* YTaN2O (Pmc2_1), at 20 GPa: PBEsol me* 0.37 m_e
* Cs2HgSe2 (C2/m): PBEsol me* 0.37 m_e
* NaCu3ZrSe2S2 (Cmm2): vdW-DF-cx me* 0.31 m_e
* ordered Sn0.8Ge0.2Te (I4), +3% biaxial strain in the (001) plane, other dimensions held: PBEsol me* 0.13 m_e
* C4H9NO4Se (Pc): r2SCAN+D3(BJ) me* 2.67 m_e
* BaNb2O6 (Pmma): PBEsol (remark: doubtful: the result may have an error that comes from the set-up or the analysis) me* 0.62 m_e
* MgSnN2 (R-3m): mTASK me* 0.20 m_e
* C8H6I4 (P-1), at 4.5 GPa: HSE06+D3(BJ) me* 2.09 m_e
* CaF2 (Fm-3m), -1.5% biaxial strain in the (110) plane: SCAN+rVV10 me* 0.56 m_e
* ordered CdSe0.2Te0.8 (I-4m2): PBEsol me* 0.05 m_e
* SrPbHf2O6 (P4/mmm): PBEsol (remark: doubtful) me* 0.46 m_e
* LiAlSe2 (I-42d), -2.4% uniaxial strain along [100]: PBEsol me* 0.35 m_e
* MgCd4S4Te (I-4m2): r2SCAN me* 0.16 m_e
* AgGaS2 (I-42d), on the lattice of AgGaSe2: GLLB-SC me* 0.16 m_e
* Ga7P5As2 (I-4m2): PBEsol (remark: doubtful) me* 0.18 m_e
* B6As5Sb (Cm): SCAN+rVV10 (remark: doubtful) me* 0.29 m_e